Calculated properties

amorphous HfO2 with 6.7×10¹⁴ OH/cm², reaction O-H* + SiCl4 → O-SiCl3* + HCl, supercell area 1.19 nm², p_gas = 10 Pa; transition-state theory on rev-vdW-DF2//r2SCAN+rVV10 (remark: this method missed its lab check on sticking probabilities; a lower path may exist; an adduct forms first, over the path's highest saddle; one patch of a glass that a learned potential made; the saddle may be that of another motion); log10 of the site-normalized net reaction rate in s⁻¹ at 150 °C, with competing channels neglected: -0.7; log10 of the site-normalized net reaction rate in s⁻¹ at 250 °C, with competing channels neglected: -0.5; log10 of the site-normalized net reaction rate in s⁻¹ at 350 °C, with competing channels neglected: -0.3; log10 of the site-normalized net reaction rate in s⁻¹ at 450 °C, with competing channels neglected: -0.1
bare TiN(100), Mo(CO)6 adsorbed on a full inhibitor layer of butanoic acid (bound by nPrCOOH → C4H7O2* + ½ H2; 5.6 per nm²), 1.78 nm² cell, gas at 10 Pa; transition-state theory on optB88-vdW//r2SCAN+rVV10 (remark: not checked against measurements; with estimated vibrations); log10 of the equilibrium fractional coverage of the molecular (non-dissociated) precursor state at 250 °C, ignoring its reactions: -7.4
bare W(110), bis(cyclopentadienyl)dihydridomolybdenum adsorbed on a full inhibitor layer of aniline (bound by aniline → C6H6N* + ½ H2; 2.7 per nm²), less one molecule per cell,, 1.48 nm² cell; transition-state theory on optB88-vdW//r2SCAN+rVV10 (remark: not checked against measurements; with estimated vibrations); kB T² d ln k_des/dT for molecular desorption at 250 °C: 1.74 eV; decadic logarithm of the molecular desorption rate constant in s⁻¹ at 150 °C: -2.8; decadic logarithm of the molecular desorption rate constant in s⁻¹ at 250 °C: 1.2; decadic logarithm of the molecular desorption rate constant in s⁻¹ at 350 °C: 3.8
amorphous SiO2 with 4.1×10¹⁴ OH/cm², reaction O-H* + Ru(tmm)(CO)3 → O-Ru(CO)3(tmm·H)* (Ru(tmm)(CO)3 = tricarbonyl(trimethylenemethane)ruthenium) at a full inhibitor layer of (dimethylamino)dimethyl(octyl)silane (bound by SiMe2(nOct)(NMe2) + H* → SiC10H23* + C2H7N; 2.8 per nm²), less one molecule per cell,, in-plane cell area 1.45 nm²; rev-vdW-DF2//r2SCAN+rVV10 (remark: not checked against measurements; one patch of a glass that a learned potential made; the reference layer relaxed to a lower form; the slab has a lower form); ΔE‡ relative to the separated reactants: 1.04 eV; activation energy Ea referenced to the adsorbed state: 1.66 eV; ΔETS = ETS(with inhibitor) − ETS(without inhibitor), best site on each surface: 0.80 eV; final-state energy with products adsorbed, relative to reactants at infinite separation: -0.27 eV